Computed values

Formula & Space group & System & Method & Result \\
\hline
(1 0 0) Ge1 Ni3 surface & No. 139 & 7.2 Å slab & HSE06 hybrid DFT & calculated E_gap 0.00 eV \\
Pd3 Pt2 Y1 & No. 166 & - & r2SCAN meta-GGA & cell volume per atom 16.4 Å³ per atom \\
Pu1 Zn2 & No. 227 & - & SevenNet-0 (machine-learned potential) & formation energy -0.23 eV atom⁻¹ \\
Sc2Ni3Cu3 & R32 & - & DFT (PBEsol) & cell volume per atom 13.2 Å³ per atom \\